orthorhombic ordered Mg0.5Zn0.5S (space group Pna21, orthorhombic); r2SCAN; ΔE_f -1.31 eV atom⁻¹
filled skutterudite KCo4Sb12; PBEsol; net magnetic moment μ 0.00 μ_B/atom
monoclinic ordered CuInSe0.5S1.5 (space group C2, monoclinic); r2SCAN; r2SCAN high-frequency relative permittivity 9.81
monoclinic Ga2S3 (space group Cc, monoclinic), temperature: 300; HSE06; highest principal lattice thermal conductivity at 300 K from the Peierls–Boltzmann equation with the HSE06 hybrid functional 10.17 W m⁻¹ K⁻¹; average lattice thermal conductivity without isotope scattering at 300 K from the Boltzmann transport equation using HSE06 7.67 W m⁻¹ K⁻¹; HSE06-BTE ratio of four-phonon to total scattering for heat-conducting modes at T = 300 K 12.3 %; phonon mean-free-path at a normalised accumulated thermal conductivity of 0.5 at 300 K (Peierls–Boltzmann equation, HSE06) 99.4 nm; HSE06 lattice thermal conductivity in the a direction at 300 K from the phonon BTE 7.75 W m⁻¹ K⁻¹; bb component of the lattice thermal conductivity tensor at 300 K (BTE with HSE06 force constants) 6.05 W m⁻¹ K⁻¹